{"formula": "α-cristobalite SiO2(101) with 2.4 OSiMe3 and 2.4 OH per nm²", "case": "band of the symmetric C-H stretch of CH3 bonded to Si (the higher in wavenumber of 2 such; 2 modes per cell) at the reacting site after the step O-H* + HfCl4 → O-HfCl3* + HCl, 1.6 nm² cell", "xc": "PBEsol", "remark": "one of several forms of this termination; the product may have lower forms", "mean internuclear distance r of the bonds taking part in the stretch [Å]": 1.103}
{"formula": "(-111) facet of monoclinic HfO₂ hydroxylated to 2.3 terminal and 2.3 bridging OH sites per nm²", "case": "band of the Mo-Cl stretch of Cl bonded to Mo (mixed with the Hf-O stretch of O bonded to Hf and Mo; Hf-O stretch of OH bonded to two Hf; 2 modes per cell) at the reacting site after the step O-H* + MoO2Cl2 → O-MoO2Cl* + HCl, cell area 1.3 nm²", "xc": "rev-vdW-DF2", "remark": "the product may have lower forms", "mean internuclear distance r of the bonds taking part in the stretch [Å]": 2.274}